First-principles data

Calculations on interstitial N next to interstitial N in wurtzite AlN in P63mc (charge -1, spin 1/2, about C1 symmetry, nucleus: N with 4 Al at 1.82 to 1.95 Å, 2.39 Å from the atom with the most spin) with r²SCAN on HSE06 geometries (remark: in a test radical the isotropic part was over 25% off the all-electron value) yield a ¹⁴N Fermi contact hyperfine constant of 9.23 MHz and a ¹⁴N dipolar HFCC A_dip (A∥ = A_iso + 2A_dip) of 3.07 MHz.